1. Ga2Sc5Si in Fmmm, orthorhombic, Nb-on-Sc substitution (11-fold site), 1 out of 20: DFT-PBEsol density of states within about 0.4 eV of the Fermi energy 1.087 states/eV per atom
2. ClCrO in Pmmn, orthorhombic, 2D slab, 1-layer: r²SCAN+rVV10 average nearest-neighbor distance ⟨dNN⟩ 2.092 Å, thickness d from the bottommost to the topmost atom 5.074 Å, lattice parameter along the a axis 3.180 Å, b 3.858 Å
3. La4InGe in P21/m, K substituting for La (next to 2 Ge and 1 In), 1 in 16: DFT-r2SCAN substitution energy 1.44 eV
4. AsSbSc2 in P63/mmc, hexagonal, Sn-on-Sb substitution, 1 out of 8: DFT (LDA) (remark: doubtful: it includes the strain energy of another functional's geometry) substitution energy 1.19 eV